DFT results

Task: estimate the transition-state theory on ωB97M-V//r²SCAN+rVV10 result for the reaction O-H* + Hf(NMe2)4 → O-Hf(NMe2)3* + HNMe2 (Hf(NMe2)4 = tetrakis(dimethylamido)hafnium) at a full inhibitor layer of 3-hexyne (bound by hexyne + H* → C6H11*; 2.5 per nm²) on a-HfO2 (6.7 OH/nm²) (1.19 nm² slab cell, gas phase at 10 Pa) (remark: not checked against measurements; a surface atom is drawn up, over an unknown barrier; an unconfirmed saddle; one patch of a glass that a learned potential made; the top may be a constrained point on the way into the layer; with estimated vibrations).
Answer: log10 of the net rate per site in s⁻¹, ignoring competing reactions (150 °C) -14.1, log10 of the net rate per site in s⁻¹, ignoring competing reactions (250 °C) -12.5 and log10 of the net rate per site in s⁻¹, ignoring competing reactions (350 °C) -11.4

Q: What does transition-state theory on ωB97M-V//r²SCAN+rVV10 give for the reaction OMe* + BuSH → SBu* + MeOH (BuSH = butanethiol) on α-cristobalite SiO2(101) with 4.9 OCH3 per nm² (1.63 nm² cell, gas at 10 Pa) (remark: r2SCAN+rVV10 missed its lab check on sticking probabilities)?
A: The log10 of the net rate per site in s⁻¹, ignoring competing reactions (150 °C) is -20.1, the log10 of the net rate per site in s⁻¹, ignoring competing reactions (250 °C) is -16.6, the log10 of the net rate per site in s⁻¹, ignoring competing reactions (350 °C) is -14.2 and the log10 of the net rate per site in s⁻¹, ignoring competing reactions (450 °C) is -12.4.

Task: estimate the transition-state theory on optB88-vdW//r²SCAN+rVV10 result for the reaction [C11H19O2]* + HfCp(NMe2)3 → NMe2* + [C11H19O2]Hf(C5H5)(NMe2)2* (HfCp(NMe2)3 = (cyclopentadienyl)tris(dimethylamido)hafnium) at a full inhibitor layer of 2,2,6,6-tetramethyl-3,5-heptanedione (enol) (bound by Hthd → C11H19O2* + ½ H2; 1.9 per nm²) on pristine Ru(0001) (1.57 nm² slab cell, gas phase at 10 Pa) (remark: not checked against measurements; from a constrained structure, not a true saddle; the final products' energy is unknown; with estimated vibrations).
Answer: log10 of the net rate per site in s⁻¹, ignoring competing reactions (150 °C) -30.9, log10 of the net rate per site in s⁻¹, ignoring competing reactions (250 °C) -26.3 and log10 of the net rate per site in s⁻¹, ignoring competing reactions (350 °C) -23.2

Q: What does transition-state theory on optB88-vdW//r²SCAN+rVV10 give for the reaction benzotriazole → C6H5N3* (with its ring open) on clean (100) surface of TiN (1.16 nm² slab cell, gas phase at 10 Pa) (remark: r2SCAN+rVV10 missed its lab check on sticking probabilities; the product can fall back, so it assumes a further step that takes 1 s)?
A: The log10 of the net rate per site in s⁻¹, ignoring competing reactions (150 °C) is 4.4, the log10 of the net rate per site in s⁻¹, ignoring competing reactions (250 °C) is 4.2, the log10 of the net rate per site in s⁻¹, ignoring competing reactions (350 °C) is 2.2 and the log10 of the net rate per site in s⁻¹, ignoring competing reactions (450 °C) is 0.0.

Q: What does transition-state theory on r²SCAN+rVV10 give for the reaction O-H* + Ru(EtCp)(NC4H4) → O-Ru(EtCp)* + pyrrole (Ru(EtCp)(NC4H4) = (ethylcyclopentadienyl)(pyrrolyl)ruthenium) on a-Al2O3 (7.2 OH/nm²) (1.11 nm² slab cell, gas phase at 10 Pa) (remark: this method missed its lab check on sticking probabilities; a lower path may exist; one patch of a glass that a learned potential made; the slab has a lower form)?
A: The log10 of the net rate per site in s⁻¹, ignoring competing reactions (150 °C) is -7.8, the log10 of the net rate per site in s⁻¹, ignoring competing reactions (250 °C) is -3.7, the log10 of the net rate per site in s⁻¹, ignoring competing reactions (350 °C) is -1.1 and the log10 of the net rate per site in s⁻¹, ignoring competing reactions (450 °C) is -0.9.

Task: estimate the transition-state theory on ωB97M-V//r²SCAN+rVV10 result for the reaction HfCpCl3 → Hf(C5H5)Cl2* + Cl* (HfCpCl3 = trichloro(cyclopentadienyl)hafnium) on amorphous TiO2 with 4.1 OH per nm² (1.46 nm² cell, gas at 10 Pa) (remark: r2SCAN+rVV10 missed its lab check on sticking probabilities; one patch of a glass that a learned potential made; the product can fall back, so it assumes a further step that takes 1 s; the product is barely a minimum; the saddle may be that of another motion).
Answer: log10 of the net rate per site in s⁻¹, ignoring competing reactions (150 °C) -4.3, log10 of the net rate per site in s⁻¹, ignoring competing reactions (250 °C) -3.4, log10 of the net rate per site in s⁻¹, ignoring competing reactions (350 °C) -3.5 and log10 of the net rate per site in s⁻¹, ignoring competing reactions (450 °C) -4.9

Task: estimate the transition-state theory on rev-vdW-DF2//r²SCAN+rVV10 result for the reaction Ru(PhEt)(Et-chd) → Ru(PhEt)* + Et-chd (Ru(PhEt)(Et-chd) = (1-ethyl-1,4-cyclohexadiene)(ethylbenzene)ruthenium) at a full inhibitor layer of acetic acid (bound by AcOH + NH2* → C2H3O2* + NH3; 4.3 per nm²) on a-Si3N4 with 4.3 NH2/nm² and 4.3 NH/nm² (1.16 nm² slab cell, gas phase at 10 Pa) (remark: not checked against measurements; a spectator ligand has slipped on or left its metal; crowded by its periodic images; from a constrained structure, not a true saddle; its edge-sharing tetrahedra may be unusually reactive; one patch of a glass that a learned potential made; the products lie above the transition state; the separated products may be too high; the slab has a lower form; with estimated vibrations).
Answer: log10 of the net rate per site in s⁻¹, ignoring competing reactions (150 °C) -24.6, log10 of the net rate per site in s⁻¹, ignoring competing reactions (250 °C) -19.8 and log10 of the net rate per site in s⁻¹, ignoring competing reactions (350 °C) -16.5

Q: What does transition-state theory on optB88-vdW//r²SCAN+rVV10 give for the reaction Mo(cht)(CO)3 → C10H7MoO3* + H* (by C-H scission; Mo(cht)(CO)3 = tricarbonyl(cycloheptatriene)molybdenum) on pristine W(110) (1.13 nm² slab cell, gas phase at 10 Pa) (remark: r2SCAN+rVV10 missed its lab check on sticking probabilities; the adsorbed molecule has a nearly broken bond)?
A: The log10 of the net rate per site in s⁻¹, ignoring competing reactions (150 °C) is 4.2, the log10 of the net rate per site in s⁻¹, ignoring competing reactions (250 °C) is 4.1, the log10 of the net rate per site in s⁻¹, ignoring competing reactions (350 °C) is 4.1 and the log10 of the net rate per site in s⁻¹, ignoring competing reactions (450 °C) is 4.1.